First-principles data

With LDA on r²SCAN+rVV10 geometries, we obtain for a free-standing (001) slab of polar orthorhombic (Pca21) Hf<sub>0.5</sub>Zr<sub>0.5</sub>O<sub>2</sub> with 6 cation layers (polar axis c, Hf and Zr in alternate planes, 1×2 cell, with 2 × (OH⁻ added on the positive face and H⁺ added on the negative face), doped with 1 N for O and 1 F for O per 53 Å² cell, dopants in the outermost cation layer at the polarization's negative face) (remark: not checked against measurements) a N incorporation energy from HF and NH<sub>3</sub> with H<sub>2</sub>O formed of 0.085 eV per N.
Calculations on a freestanding (001)-oriented monoclinic HfO<sub>2</sub> (P21/c) thin film with a thickness of 6 cation layers (2×1 cell, bare, doped with 1 N for O and 1 F for O per 53 Å² cell, dopants in the outermost cation layer) with PBEsol on r²SCAN+rVV10 geometries (remark: not checked against measurements) yield a N incorporation energy from HF and NH<sub>3</sub> with H<sub>2</sub>O formed of 0.926 eV per N and a change in vacuum-level discontinuity on dopant incorporation (surface near the dopants minus remote surface) of -0.48 eV.